Hf5Si4 (space group P41212) | OFR2 | ρ 10.61 g cm⁻³
NiTe (space group P4/nmm), (001) face | r²SCAN+rVV10 | specific surface energy 0.3 J m⁻²